Compound; Symmetry; Functional; Remark; Result; experiment
indium sulfide InS; P6_3/mmc; r2SCAN+rVV10; -; "distance to the convex hull 13 meV per atom; cohesion energy 3.55 eV/atom; ρ 4.61 g/cm3"; InS (Pnnm): density 5.18 g/cm³
bismuth selenide Bi2Se3; P2_1/m; r2SCAN+SOC; The undoped crystal's own electrons and holes change the coefficient by 10 μV/K or more up to 10¹⁹ per cm³ at 600 K and up to 10²⁰ at 900 K, and the second set's often at heavier doping and lower temperature too. Those values, of which some even have their sign reversed, hang on the gap, and on giving electrons and holes the same relaxation time. r2SCAN usually makes a gap too narrow. HSE06 gives these bands a gap of 0.62 eV; "S (undoped, 300 K) -487 μV/K; S (undoped, 600 K) -235 μV/K; S (undoped, 900 K) -144 μV/K"; -